Simulation summary

gaseous BMe2(OSiMe3), name: dimethyl(trimethylsiloxy)borane by binary-encounter-Bethe (BEB) theory on G0W0 levels//ωB97X-D3(BJ) (remark: not checked against measurements) → energy of the electron-impact ionisation cross-section maximum 72 eV
gaseous NH3, name: ammonia by binary-encounter-Bethe (BEB) theory on G0W0 levels//ωB97X-D3(BJ) (remark: not checked against measurements) → energy of the electron-impact ionisation cross-section maximum 80 eV
gaseous Al(tBu)3, name: tris(tert-butyl)aluminium by binary-encounter-Bethe (BEB) theory on G0W0 levels//ωB97X-D3(BJ) (remark: not checked against measurements) → energy of the electron-impact ionisation cross-section maximum 70 eV
gaseous BeBr2, name: beryllium dibromide by binary-encounter-Bethe (BEB) theory on G0W0 levels//ωB97X-D3(BJ) (remark: not checked against measurements) → energy of the electron-impact ionisation cross-section maximum 60 eV
gaseous MgPh2, name: diphenylmagnesium by binary-encounter-Bethe (BEB) theory on G0W0 levels//ωB97X-D3(BJ) (remark: not checked against measurements) → energy of the electron-impact ionisation cross-section maximum 68 eV
gaseous AsF5, name: arsenic pentafluoride by binary-encounter-Bethe (BEB) theory on G0W0 levels//ωB97X-D3(BJ) (remark: not checked against measurements) → energy of the electron-impact ionisation cross-section maximum 118 eV
gaseous SiMe3(OPh), name: trimethyl(phenoxy)silane by binary-encounter-Bethe (BEB) theory on G0W0 levels//ωB97X-D3(BJ) (remark: not checked against measurements) → energy of the electron-impact ionisation cross-section maximum 72 eV
gaseous SnH(OMe)2, name: hydridodimethoxotin by binary-encounter-Bethe (BEB) theory on G0W0 levels//ωB97X-D3(BJ) (remark: not checked against measurements) → energy of the electron-impact ionisation cross-section maximum 75 eV
gaseous PbO2, name: lead dioxide by binary-encounter-Bethe (BEB) theory on G0W0 levels//ωB97X-D3(BJ) (remark: not checked against measurements; too low, as an outer core shell is left out) → energy of the electron-impact ionisation cross-section maximum 78 eV
gaseous POF, name: fluorooxophosphorus by binary-encounter-Bethe (BEB) theory on G0W0 levels//ωB97X-D3(BJ) (remark: not checked against measurements) → energy of the electron-impact ionisation cross-section maximum 95 eV
gaseous Al(tBu)Cl2, name: (tert-butyl)dichloroaluminium by binary-encounter-Bethe (BEB) theory on G0W0 levels//ωB97X-D3(BJ) (remark: not checked against measurements) → energy of the electron-impact ionisation cross-section maximum 69 eV
gaseous SbH2(NHMe), name: dihydrido(methylamido)antimony by binary-encounter-Bethe (BEB) theory on G0W0 levels//ωB97X-D3(BJ) (remark: not checked against measurements) → energy of the electron-impact ionisation cross-section maximum 64 eV
gaseous GeH2(SMe2), name: (dimethyl sulfide)dihydridogermanium by binary-encounter-Bethe (BEB) theory on G0W0 levels//ωB97X-D3(BJ) (remark: not checked against measurements) → energy of the electron-impact ionisation cross-section maximum 60 eV
gaseous TeOF3, name: trifluorooxotellurium by binary-encounter-Bethe (BEB) theory on G0W0 levels//ωB97X-D3(BJ) (remark: not checked against measurements) → energy of the electron-impact ionisation cross-section maximum 104 eV
gaseous SbOCl3, name: trichlorooxoantimony by binary-encounter-Bethe (BEB) theory on G0W0 levels//ωB97X-D3(BJ) (remark: not checked against measurements) → energy of the electron-impact ionisation cross-section maximum 72 eV
gaseous SiCl3(dmp), name: trichloro(3-dimethylaminopropyl)silane by binary-encounter-Bethe (BEB) theory on G0W0 levels//ωB97X-D3(BJ) (remark: not checked against measurements) → energy of the electron-impact ionisation cross-section maximum 71 eV
gaseous SiEtCl3, name: trichloro(ethyl)silane by binary-encounter-Bethe (BEB) theory on G0W0 levels//ωB97X-D3(BJ) (remark: not checked against measurements) → energy of the electron-impact ionisation cross-section maximum 70 eV
gaseous MgClI, name: chloroiodomagnesium by binary-encounter-Bethe (BEB) theory on G0W0 levels//ωB97X-D3(BJ) (remark: not checked against measurements) → energy of the electron-impact ionisation cross-section maximum 56 eV
gaseous ZnCpMe, name: (cyclopentadienyl)(methyl)zinc by binary-encounter-Bethe (BEB) theory on G0W0 levels//ωB97X-D3(BJ) (remark: not checked against measurements) → energy of the electron-impact ionisation cross-section maximum 77 eV
gaseous CFCl2I, name: dichlorofluoroiodomethane by binary-encounter-Bethe (BEB) theory on G0W0 levels//ωB97X-D3(BJ) (remark: not checked against measurements) → energy of the electron-impact ionisation cross-section maximum 71 eV